DFT results

Mg2CdZnO4 in P3m1 (+2% biaxial strain in the (11-20) plane, other dimensions held) was studied in PET-OMat-S (machine-learned potential), where its strain-induced change in total energy equals 8.042 meV per atom and its mean in-plane normal stress in the tension-positive convention equals 4.615 GPa. trigonal CuFe2MnGe2 in P3m1 was studied in PBEsol, where its heat of formation equals -0.06 eV per atom. monoclinic MoW3O12 in Cm was studied in r2SCAN, where its average volume per atom equals 14.0 Å³ per atom. Within MACE-MPA-0 (machine-learned potential), ilmenite-type ZnSiO3 in R-3 (uniaxially strained by -0.75% along [1-100]) is found to have a strain-induced change in total energy of 0.451 meV per atom and a uniaxial stress (tension positive) of -2.059 GPa. Within PET-MAD-S 1.6 (machine-learned potential), rhombohedral Sn5C4Ge in R3m (remark: doubtful: it relaxed to a cell whose proportions differ from the given one's by over 8%) is found to have a C44 of 44.24 GPa. Measurements on unstrained AlScO3 (perovskite, Pnma) find a density of 4.28 g/cm³. rhombohedral AlScO3 in R3m (uniaxially strained by +2% along [11-20]) was studied in PBEsol, where its unit-cell parameter a equals 3.206 Å, its c lattice constant equals 17.35 Å, its mass per unit volume equals 3.819 g/cc, its avg. NN distance rNN equals 1.908 Å, its d_min(Al–first shell) equals 1.856 Å and its largest Al–ligand distance in the first coordination shell equals 1.895 Å. monoclinic AlInN2 in Cm (+2.4% equibiaxial strain in (100)) was studied in PBEsol, where its strain-induced change in total energy equals 13.61 meV per atom and its mean in-plane normal stress in the tension-positive convention equals 7.194 GPa. As measured, unstrained NiF2 (tetragonal, P42/mnm) has an ordered moment of 2 μB (for Ni, 23 K). rutile NiF2 (-0.8% equibiaxial strain in (001)) was studied in PBE, where its highest spin moment of any atom equals 1.639 μ_B. hexagonal VInP2I2 in P-6m2 (-0.5% equibiaxial strain in (0001)) was studied in PBE+D3(BJ), where its electronic DOS in a window of about ±0.2 eV centered on the Fermi energy equals 0.452 states/eV per atom, its strain-induced change in total energy equals 0.549 meV per atom and its mean in-plane normal stress in the tension-positive convention equals -0.653 GPa. Within PET-OMat-S (machine-learned potential), MgY2NiAg in Cmmm is found to have a lowest q = 0 optical phonon frequency ν_opt (minus sign if imaginary) of 61.39 cm^-1. Within PET-OMat-S (machine-learned potential), cubic FeCo3 in Pm-3m (constrained to the Pt3Fe lattice) (remark: without LO-TO splitting) is found to have a highest-frequency Γ mode without LO–TO splitting of 101 cm^-1. Measurements on unstrained TiN (Fm-3m) find a density of 5.29 g/cm³. osbornite (TiN) (-1% equibiaxial strain in (110)) was studied in PBEsol, where its mass per unit volume equals 5.607 g/cc, its avg. NN distance rNN equals 2.081 Å, its d_min(N–first shell) equals 2.081 Å, its largest N–ligand distance in the first coordination shell equals 2.098 Å and its out-of-plane strain ε⊥ for the (110) orientation equals 0.651 %. Within PBEsol, MgAl3 in Cmmm (remark: without LO-TO splitting) is found to have a highest-frequency Γ mode without LO–TO splitting of 326 cm^-1. rhombohedral VWTiC2 in R3m (+2.4% equibiaxial strain in (0001)) was studied in PET-MAD-S 1.6 (machine-learned potential), where its average volume per atom equals 11.5 Å³ per atom. Within GFN1-xTB (tight binding), monoclinic Mo3TaS6Se2 in Pm (-2% equibiaxial strain in (001)) is found to have an electronic DOS in a window of about ±0.4 eV centered on the Fermi energy of 0.272 states/eV per atom, a strain-induced change in total energy of 8.225 meV per atom and a mean in-plane normal stress in the tension-positive convention of -3.728 GPa. Within PBE+D3(BJ), hexagonal SbVP2Cl2 in P-6m2 is found to have an electronic DOS in a window of about ±0.2 eV centered on the Fermi energy of 0.519 states/eV per atom, a spin polarization near EF of -3.76 % and a highest spin moment of any atom of 0.184 μ_B.